- nickel cobalt germanide (NiCo5Ge3) (space group P63/mcm): GGA-PBEsol total magnetic moment per atom 0.19 μ_B/atom
- iron cobalt carbide (FeCoC) (space group P2/m), spins up-down-up-down: DFT-LDA total magnetic moment per atom 0.00 μ_B/atom
- FeRh4CuGa2 (space group P4/mmm): GGA-PBEsol total magnetic moment per atom 0.57 μ_B/atom
- calcium nickel oxide (CaNiO2) (space group P4/mmm), at 12 GPa: PBEsol+SOC total magnetic moment per atom 0.10 μ_B/atom